DFT results

[r²SCAN] Rb4CuF7 in C2/m, No. 12: electron effective mass for density of states calculations = 8.3 m0, N_c at 300 K = 6e+20 per cm³, separation between the lowest conduction band and the next one of the same spin = 1.06 eV, hole density-of-states effective mass = 43 m0, effective density of states in the valence band at 300 K = 7.1e+21 per cm³, energy offset ΔE to the next same-spin valence band = 0.00 eV